Simulation summary

1. α-cristobalite SiO₂(101) surface with 4.9 single silanol groups per nm², C atom (in C4H9AlO; bonded to H, O and 2 C) of the adsorbed product of the step O-AlMe(OiPr)* + H → O-Al(OiPr)(CH2)* + H2 (earlier: AlMe2(OiPr) monomer binds at O-H and loses Me as CH4), surface coverage 0.61 nm⁻²: PBEsol ΔSCF on r2SCAN+rVV10 geometries (remark: not checked against measurements; the product may have lower forms) C 1s CLS (zero at C attached to H, O and 2 C in gas-phase Me2AlOiPr) -0.16 eV